crystal  space group  system  functional  result
Pt8Li  I4/mmm  -  PBEsol+SOC  average DOS within approximately ±0.2 eV of the Fermi level 1.047 states/eV per atom
Cs2LuScSe4  R-3m  -  SevenNet-0 (machine-learned potential)  G_VRH 18.51 GPa; modulus of elasticity (Hill average) 47.41 GPa; elastic stiffness constant C11 61.55 GPa; elastic stiffness constant C12 21.76 GPa; elastic stiffness constant C13 22.34 GPa; elastic stiffness constant C33 68.44 GPa
Ag5Si  P-62m  -  HSE06  calculated bandgap 0.00 eV
Sc3TaCo4  P4/mmm  +2% biaxial strain in the (001) plane  r2SCAN  mean atomic volume 15.1 Å3/atom